First-principles data

Calculations on the band of the umbrella of CH3 bonded to Si (3 modes per cell) at the reacting site before the step O-H* + HfCl4 → O-HfCl3* + HCl on silylated α-cristobalite SiO2(101) (OSiMe3 coverage 2.4 nm⁻², OH coverage 2.4 nm⁻²) (1.6 nm² per periodic cell) with DFT (PBEsol) (remark: not checked against measurements; one of several forms of this termination) yield an IR intensity per cell from the dynamic dipole normal to the surface of 2.1 km/mol.